Simulation summary

Compound, System, Theory, Remark, Result
bare Mo(110), "reaction Si(OH)(OtBu)3 → Si(OtBu)3* + OH* (Si(OH)(OtBu)3 = tris(tert-butoxy)(hydroxy)silane) at a full inhibitor layer of aniline (bound by aniline → C6H6N* + ½ H2; 2.6 per nm²), 1.54 nm² cell, gas at 10 Pa", transition-state theory on rev-vdW-DF2//r2SCAN+rVV10, "not checked against measurements; an unconfirmed saddle; the inhibitors move aside, over an unknown barrier; with estimated vibrations", log10 of the rate constant from the adsorbed state in s⁻¹ at 250 °C -17.6
"hydroxylated monoclinic ZrO2(-111), with 4.5 bridging OH per nm², carrying the product of O-H* + Ru(cymene)(chd) → O-Ru(cymene)(chd·H)*", "reaction Ru(cymene)(chd·H)* + H2 → Ru(chd·H)(H2)* + cymene (with the co-reactant's H-H bond parted), 1.33 nm² cell, gas at 10 Pa", transition-state theory on r2SCAN+rVV10, not checked against measurements; a higher saddle may lie on the way; a lower path may exist; the saddle covers only part of the step, log10 of the prefactor of the reaction from the adsorbed state in s⁻¹ at 250 °C 12.7; log10 of the rate constant from the adsorbed state in s⁻¹ at 250 °C 6.1
amorphous HfO2 with 6.7 F per nm², "reaction Hf(NMe2)4 → Hf(NMe2)3* + NMe2* (Hf(NMe2)4 = tetrakis(dimethylamido)hafnium), 1.19 nm² cell", r2SCAN+rVV10, one patch of a glass that a learned potential made; the slab has a lower form, interatomic distance across the newly formed Hf–F bond in the relaxed product 2.16 angstrom; interatomic distance across the newly formed N–Hf bond in the relaxed product 2.17 angstrom
(110)-oriented W with a (2×1) superstructure of O in threefold hollows (one O per two surface W atoms), "reaction MoO2Cl2 → MoO2Cl* + Cl* at a full inhibitor layer of aniline (bound by aniline → C6H6N* + ½ H2; 3.5 per nm²), less one molecule per cell,, 1.70 nm² cell", rev-vdW-DF2//r2SCAN+rVV10, not checked against measurements, E(adsorbed products) − E(separated reactants) -1.89 eV
a-WO₃ with 4.1 OH/nm² (W native oxide model), "MoCl5 adsorbed on a full inhibitor layer of 3-hexyne (bound by hexyne + H* → C6H11*; 2.7 per nm²), 1.46 nm² cell", HSE06-D3(BJ)//r2SCAN+rVV10, not checked against measurements; one patch of a glass that a learned potential made, molecular adsorption energy (negative if bound) -0.86 eV
bare Cu(111), "reaction [C4H9S]* + AlH3(NMe3) → [C4H9S]AlH3* + NMe3 (AlH3(NMe3) = trihydrido(trimethylamine)aluminium) at a full inhibitor layer of butanethiol (bound by BuSH → C4H9S* + ½ H2; 6.1 per nm²), 1.48 nm² cell", r2SCAN+rVV10, -, Bader partial charge on the reacting S atom in the transition-state structure -0.56 e; Bader partial charge on the reacting Al atom in the transition-state structure 2.29 e; Bader partial charge on the reacting N atom in the transition-state structure -1.07 e
clean (100)-oriented TiN surface, "reaction Ru(cymene)(chd) → Ru(chd)* + cymene* (Ru(cymene)(chd) = (1,3-cyclohexadiene)(p-cymene)ruthenium) at a full inhibitor layer of acetylacetone (enol) (bound by Hacac → C5H7O2* + ½ H2; 3.4 per nm²), 1.78 nm² cell, gas at 10 Pa", transition-state theory on optB88-vdW//r2SCAN+rVV10, "not checked against measurements; a structure isn't fully relaxed; a surface atom is drawn up, over an unknown barrier; from a constrained structure, not a true saddle; its electronic state is in doubt; the top may be a constrained point on the way into the layer; with estimated vibrations", log10 of the rate constant from the adsorbed state in s⁻¹ at 250 °C -59.1
α-cristobalite SiO2(101) with 4.9 Si-H per nm², "reaction Si-H* + Hf(NEtMe)4 → Si-Hf(NEtMe)3* + HNEtMe (Hf(NEtMe)4 = tetrakis(ethylmethylamido)hafnium), 1.63 nm² cell, gas at 10 Pa", transition-state theory on ωB97M-V//r2SCAN+rVV10, r2SCAN+rVV10 missed its lab check on sticking probabilities; with estimated vibrations, log10 of the rate constant from the adsorbed state in s⁻¹ at 250 °C -4.8